Computed values

Crystal & System & Functional & Remark & Mean linear lattice strain if the cell were freed [%] & Linear lattice strain per dopant density [Å³] & Calculated change in the band gap from the dopants' lattice strain alone [eV] \\
\hline
heavily doped ZnSe (F-43m) with 1.56% substitution of Se by N ([N] = 3.4×10²⁰ cm⁻³) & periodic neutral impurities, r2SCAN lattice of the undoped host & r²SCAN & not checked against measurements & -0.336 & -9.78 & 0.043 \\